When F on O's site in SrAl2GeO6 (C2/c) (site 8f at 0.18 0.02 0.08) is calculated with r2SCAN with HSE06 band edges (remark: further charges may be stable), the photoluminescence linewidth at 300 K for recombination of a valence-band hole with the defect in charge state 0 is 0.93 eV.
We ran HSE06 on a defect pair of a hydrogen interstitial defect and antisite nitrogen on the boron sublattice (H_i–N_B) in h-boron nitride (P63/mmc, no. 194) (remark: some electrons of N_B–H_i(-3) may be the host's own; N_B–H_i(-3) may not be converged; the host may rearrange around N_B(-1)) and found that its pairing energy (n-type limit, E_F = E_c, positive = bound) is 2.29 eV.
When the (010) surface of La2NiIrO6 (P21/c) (ending in half a plane of O over half a plane of O and La) is calculated with r2SCAN, the local moment on the nickel atoms nearest the surface is 1.40 Bohr magnetons and the local moment on the iridium atoms nearest the surface is 0.69 Bohr magnetons.
When the Sr2SiO3Cl2 (101) surface (I4/m, no. 87) (terminated by a half-occupied layer of Cl, with Sr, OCl, Sr, Cl, O, a half-occupied layer of Cl and SrSi beneath, from the bulk band edges) is calculated with HSE06, the ionisation energy is 8.44 eV.